[r2SCAN+rVV10] Ni₂In₃ (#164), Ta on the Ni site (Ta_Ni), 1 in 12: near-Fermi-level density of states (DOS, window half-width ≈ 0.4 eV) = 0.384 states/eV per atom